Computed values

Compound	Space group	Case	Method	Remark	Result
metal-to-metal interface of fcc Ir(111) with an interfacial H dose of 3.5 × 10¹⁴ at/cm²	-	stack given from the bottom upwards, close-packed rows parallel, two leads in alignment	DFT-r2SCAN	an idealized interface	net Bader charge per unit area of the H -0.3 e/nm²
water-induced Si–H scission in SiH(OH)₂-H under aqueous conditions	-	associative pathway in pure water, 3 extra explicit H2O	PBE0-D3(BJ)/SMD//B3LYP-D4	this method missed its lab check	Gibbs free energy barrier at 25 °C (largest rise from the reactants or any preceding minimum) 91.0 kJ/mol; log10(k_Eyring/s⁻¹) per bond at 25 °C in pure water -3.1
AlSb (F-43m) with Zn replacing 1.56% of the Al atoms (2.7×10²⁰ cm⁻³)	-	non-SOC calculation, ordered array of charge-neutral dopants, undoped r2SCAN+rVV10 cell parameters	DFT-r2SCAN	not checked against measurements	distance of EF below the VB edge (undoped host, equal number of holes, jellium countercharge) 0.110 eV
wurtzite AlN	P6₃mc, #186	Al-site vanadium, charge 0, spin 1, about C3v symmetry, nucleus: N with 3 Al at 1.88 Å and 1 V at 2.01 Å, 2.01 Å from the atom with the most spin	DFT-HSE06	-	¹⁴N Fermi contact hyperfine constant -2.90 MHz; ¹⁴N anisotropic hyperfine constant b (A∥ = a + 2b) -0.44 MHz; e²Qq/h (¹⁴N) 0.00 MHz; Voronoi spin population of the atom 0.025 electrons; s-orbital spin population in the atom's PAW sphere -0.002 electrons; p-projected spin magnetization within the atom's PAW sphere -0.001 electrons
first transition state in the wet etching of SiO₂ by F⁻(aq), modeled as Si-O bond breaking in the Si(OH)₂F-OSiH₃ cluster	-	4 further explicit waters, etchant at 1 mol/L, associative path; at this point: Si-F forms	B3LYP-D4/C-PCM	-	Si-O bond distance (bond to the leaving group) 1.632 Å; imaginary frequency (absolute value) 157 cm^-1; Si-F distance (forming bond) 2.328 Å; angle of the bond being formed to the leaving-group bond 81 degrees
O vacancy with added H near the amorphous Al₂O₃/amorphous SiO₂ interface	-	5.2 Å into the a-Al₂O₃ from interface 1	HISS	one site in one model; includes a wider rearrangement of the stack; the carrier is trapped on other atoms nearby; its depth differs with its charge; not checked against measurements	detachment energy of hydrogen as a free atom, with the charge state staying at +1 3.69 eV
B4 ZnO	-	pair made of Zn-site Cu and Zn-site Sn, energetically preferred configuration in each charge state	HSEsol	not checked against measurements	relaxation volume ΔV_rel of the +2 charge state, Fermi energy at the valence band edge 11.5 Å3; V_rel (q = +2, EF = CBM) 16.1 Å3; strain derivative of the defect formation energy, dE_f/dε, for biaxial tension in the (001) plane, q = +2, EF at the VBM -147 meV/%; lowest slope of formation energy vs. tensile strain among defect orientations, uniaxial stress along [100], charge +2, Fermi level at the valence band maximum -48 meV/%; strain coefficient of the formation energy (tension positive) for uniaxial loading along [100] with free lateral relaxation, most positive over orientations, charge +2, Fermi level at EV -28 meV/%
zinc blende AlN with Mg on 12.5% of the cation sites and W on 4.17% of the cation sites	-	stress-free, one quasi-random Al40Mg6W2N48 cell	DFT-PBEsol	not checked against measurements	unit-cell edge length a 4.436 Å
decomposition of surface-bound CH₃CH₂OH to surface-bound CH₃CH₂O and H on Ru(0001) with 4.9 coadsorbed C₂H₅ per nm²	-	1.02 nm² surface supercell	r²SCAN+rVV10//rev-vdW-DF2	the same calculation in rev-vdW-DF2 missed its lab check on clean surfaces' barriers; the layer has a lower arrangement that the search missed; the layer rearranges into a lower form than its reference; the search may have missed a lower arrangement of the layer	Ea from the adsorbed reactant 0.50 eV; transition-state energy relative to the separately adsorbed products 1.04 eV; transition-state energy relative to that on the clean surface, both referenced to the gas phase -0.06 eV
(101)-oriented α-cristobalite SiO₂ with 4.9 single surface silanol groups per square nanometer	-	etch step (*O)3Si(NH2) + HF(g) + H2O(g) → (*O)3SiF + H2O(g) + NH3(g) (HF replacing NH2, with H2O as the proton's relay), 1.63 nm² supercell	transition-state theory on HSE06-D3(BJ)//r²SCAN+rVV10 with a CCSD(T) cluster correction	r2SCAN+rVV10 missed its lab check on barriers; a higher saddle may lie on the way; a proton is already shared or passed in the adsorbed state; other bonds change too	common logarithm of the rate coefficient in s⁻¹ for crossing the barrier from the adsorbed state at 25 °C -3.0; common logarithm of the rate coefficient in s⁻¹ for crossing the barrier from the adsorbed state at 250 °C 3.5
aqueous cleavage of the Ti-N bond of Ti(OH)3-NHTi(OH)3 (a cluster model of the oxidised surface of a nitride of Ti) by NH2OH (by its O)	-	3 additional explicit waters, etchant concentration 1 mol/L, via initial coordination of the entering group to the metal	ωB97M-V/SMD//B3LYP-D4	this method missed its lab check; rough, as its top isn't a saddle; the metal has fewer neighbors than in many solids, so may react far more easily than its film; the metal may hold too few waters; ωB97M-V's barriers on metals are below measured ones; forms with a further bridge, which can be much lower, were left out	Gibbs free energy barrier at 25 °C (largest rise from the reactants or any preceding minimum) 18.5 kJ/mol; log10(k_Eyring/s⁻¹) per bond at 25 °C with 1 mol/L etchant 9.6
bilayer WSSe along the AbA BcB → AbA CaC sliding path (bottom layer S-W-Se, top layer Se-W-S, read upward)	-	under +4% biaxial strain, stacking listed bottom to top, anions in uppercase	rev-vdW-DF2	not checked against measurements	cell parameter a (kept at the isolated-layer value, including the applied strain) 3.363 Å; change in the vacuum-to-vacuum electric potential difference, top minus bottom 111.1 mV; switchable vertical polarization in 2D (half the absolute difference in areal dipole density between the two states) 0.492 pC/m; monolayer 2D elastic constant C11 101.8 N/m; monolayer 2D elastic constant C12 20.6 N/m